First-principles data

Calculations on Sc2H2FBr3 (space group P3m1) (+2.25% shear strain between [11-20] and [0001]) with BEEF-vdW yield an E(ε) − E(0) of 0.096 meV per atom and a stress in shear of 0.070 GPa.
With DFT-r2SCAN, we obtain for α-bismuth trioxide (space group P21/c) ((001) in-plane biaxial strain of +4.5%) an E(ε) − E(0) of 18.58 meV per atom and a half-trace of the in-plane stress tensor (compression negative) of 3.714 GPa.